1. AgPtF₆ [No. 2]: r²SCAN closest Pt–F contact distance 1.91 angstrom, closest Ag–F contact distance 2.12 angstrom
2. La₂NiRhZn₄ [No. 38], (100) face, Zn-terminated, with LaRh beneath: r²SCAN WF 3.83 eV
3. Hg₂ZnTe₃ [No. 9], Dy-on-Hg substitution (Dy_Hg), position 4a, x/a = 0, y/b = 0.08, z/c = 0: HSE (remark: 4f levels left out) (+1/0) level relative to the valence band maximum 0.66 eV, (+1/0) level's depth below the conduction band minimum 0.00 eV
4. YCu₄Au [No. 216], (110) face, terminated by a half layer of Cu, with YCu₂Au beneath: r²SCAN isotropic part of the surface stress tensor (positive for tension) 1.3 N/m
5. Be2TeSe [I-42d], As on Se's site, in the growth that favours it most: r2SCAN with HSE06 band edges formation energy with the Fermi level at midgap 0.10 eV
6. antiperovskite Ca3SnO [Pm-3m], (210) surface, ending in half a plane of CaSn over Ca2O, from the bulk band edges: r²SCAN ionization potential (IP) 2.90 eV
7. Cs2KRh(CN)6 [P21/c], (10-1) surface, ending in N over CN and CN: r²SCAN displacement of surface nitrogen atoms away from the middle of the slab -0.22 angstrom
8. Ca₄Rh [No. 64]: r2SCAN+rVV10 energy of exfoliation 56.8 meV Å⁻², exfoliation energy per atom 293 meV/atom, exfoliation energy relative to a lower-energy bulk stacking 57.2 meV Å⁻², monolayer DOS at E_F 0.61 per eV per atom, work function W of the 2D sheet 2.81 eV
9. CuHgSeBr [No. 51], vacancy on the Hg sublattice (V_Hg), Wyckoff 2f, x = 0.25, y = 0.5, z = 0.72: HSE (remark: further charges may be stable) (0/-1) level relative to the valence band maximum 0.13 eV, (0/-1) level's depth below the conduction band minimum 1.68 eV, (-1/-2) level relative to the valence band maximum 0.87 eV, (-1/-2) level's depth below the conduction band minimum 0.94 eV
10. ErZnAl [P63/mmc], (0001) surface, ending in ZnAl over Er: r²SCAN WF 4.32 eV
11. As₁.₄₆₇Sb₀.₅₃₃Te₃ [No. 166], configurationally random alloy: r2SCAN+rVV10 average arsenic–tellurium nearest-neighbour (NN) separation 2.94 angstrom, average antimony–tellurium nearest-neighbour (NN) separation 3.07 angstrom
12. AgIn₂PSe₂ [No. 119], Cr-on-In substitution (Cr_In): HSE (0/-1) level relative to the valence band maximum 0.67 eV, (0/-1) level's depth below the conduction band minimum 0.19 eV